Crystal; System; Theory; Remark; Vertical level above valence band of 4H-SiC (charge +3 to +2) [eV]; Relaxation energy after the vertical transition (charge +3 to +2) [eV]; Mass-weighted displacement ΔQ between the charge states (+3/+2) [amu^½ Å]
Si on C's site near the interface of SiO2 on 4H-SiC(1-100); 0.7 Å into the 4H-SiC from interface 1, at a site bonded to 4 Si; HSE06; "one site in one model; one charge is only metastable; includes a wider rearrangement of the stack; this method missed its lab check; includes rebonding"; 0.66; 0.92; 2.8